Calculated properties

formula	symmetry	system	theory	result
MgGa2GeO6	R3	on the lattice of MgGa2SnO6	HLE17	calculated direct band gap 3.081 eV
SmCo3B2	P6/mmm	-1.2% uniaxial strain along [0001]	PBEsol+SOC	calculated bandgap 0.0 eV